{"formula": "ullmannite-type PdSbS(100) surface", "case": "sites: 1", "xc": "RPA, on RPBE's structures", "adsorption energy ΔE_ads of C at the random-phase approximation (RPA) level [eV]": 3.50, "CH3 adsorption energy (RPA) [eV]": 0.54, "adsorption energy difference (C minus CH3) in the random phase approximation [eV]": 2.96}
{"formula": "WSi", "sg": "P4/nmm", "case": "(001) surface, sites: 1", "xc": "RPA, on RPBE's structures", "adsorption energy ΔE_ads of C at the random-phase approximation (RPA) level [eV]": 1.33, "adsorption energy ΔE_ads of O at the random-phase approximation (RPA) level [eV]": -0.35, "RPA adsorption energy difference ΔE_C* − ΔE_O* [eV]": 1.68}